Q: What does HSEsol give for TiNbWAl9 (Fmm2)?
A: The density of electronic states g(E) within roughly 0.4 eV on either side of the Fermi level is 0.150 states/eV per atom.

Task: estimate the DFT-LDA result for Zr2ZnN (R-3m).
Answer: formation energy -1.20 eV atom⁻¹